{"compound": "Mg4BC", "space_group": "P-3m1", "system": "P-3m1 order with 100% unlike pairs", "method": "TM", "calculated electronic band gap [eV]": 0.00}
{"compound": "CuNCO", "space_group": "P21/m", "method": "HSE06+D3", "calculated electronic band gap [eV]": 4.53}
{"compound": "ZnPd2RuSc4", "space_group": "R-3m, No. 166", "method": "HISS+SOC", "calculated electronic band gap [eV]": 0.00}
{"compound": "AgBaCoH6", "space_group": "F-43m", "method": "M05", "calculated electronic band gap [eV]": 4.71}